ZrPCl (P3m1), -1.2% biaxial strain in the (0001) plane by PET-OMAD-S+D3(BJ) (machine-learned potential) → energy relative to the unstrained cell 2.550 meV/atom, mean in-plane stress, positive in tension -1.606 GPa
rhombohedral BaAl2ZrO6 (R32, No. 155) by revTPSS → theoretical smallest direct gap 3.221 eV
hexagonal TaNbTiN3 (P-62m, No. 189) by PBEsol → density 9.270 g/cm³, mean distance to the nearest neighbour 2.063 Å, lattice constant a 5.145 Å, lattice constant c 5.684 Å
triclinic ordered In0.625Al0.375N (P1, No. 1) by PET-OMat-S (machine-learned potential) → formation energy -0.5 eV per atom
monoclinic ordered PbS0.375Se0.625 (P2/m, No. 10) by PBE → theoretical band gap 0.2 eV
PbI2, 2D sheet, +2% in-plane biaxial strain by PBE → theoretical band gap 2.4 eV
orthorhombic Pb2TiSnO6 (Pmm2, No. 25) by PW91 (remark: doubtful: it includes the strain energy of another functional's geometry) → formation energy -1.9 eV per atom
chalcopyrite LiInSe2 by PW91 → theoretical smallest direct gap 1.574 eV; vs observed: LiInSe2 (Pna21): band gap 2.83 eV (298 K)